Calculated properties

HSE06 on r2SCAN geometries run on amorphous InGaZnO4 of low density (4.75 g/cm³), O atom (bonded to 2 In and 2 Zn; 3.75 Å from the defect) at interstitial H (charge -1; as a hydroxyl; nearest metals Ga at 2.4 Å, Zn at 2.6 Å, In at 2.8 Å, Zn at 3.3 Å and Zn at 3.4 Å) (remark: such values missed their lab check; a learned potential made the glass; metals trap two of the electrons, and in HSE06 such forms are almost never as stable as charge +1; includes a lasting rearrangement of the glass) finished: oxygen-17 quadrupolar coupling C_Q = 1.61 MHz